First-principles data

CaClNSr (space group R3m)
functional: DFT (PBE)
bulk modulus B0: 52 GPa

InSbSe2Te (space group R3m), +2% biaxial strain in the (0001) plane
functional: PBE+D3(BJ)
lattice parameter along the a axis: 4.204 angstrom
c lattice constant: 27.35 angstrom
density: 6.215 g/cm^3
⟨dNN⟩: 2.872 angstrom
distance from selenium to the closest atom in its first coordination shell: 2.829 angstrom
longest Se–neighbour distance in the first coordination sphere: 3.017 angstrom